HSE06 gives substitutional Si on an Ga site near the amorphous HfO2/amorphous InGa3Zn2O8 interface (at a depth of 3.0 Å in amorphous InGa3Zn2O8 from interface 1) (remark: one site in one model; shallow levels aren't counted) an only stable charge state within the gap of amorphous InGa3Zn2O8 of 1 e.